First-principles data

r2SCAN predicts that Al1 Ir1 Mo1 (space group #74) has a density of states within about 0.2 eV of the Fermi energy of 0.674 states/eV per atom.